Simulation summary

According to HSE, Ba3MgAg2(110) [#123] (11.4 Å film) has a computed electronic band gap of 0.00 eV.
According to r²SCAN, a neutral Li interstitial in galena (PbS) [Fm-3m] (32-atom cell, Pb-rich) has an E_form of -0.28 eV.